VCr3Si in R3m, (11-20) surface
functional: r2SCAN
work function φ: 4.7 eV

V₂BeSi₃ (010) surface in C222₁
functional: r2SCAN
work function φ: 3.5 eV

Si₂B (001) surface in I4₁/amd
functional: r2SCAN
work function φ: 4.1 eV

ZnSc6N4 in I4/mmm, (112) surface
functional: r2SCAN
work function φ: 2.8 eV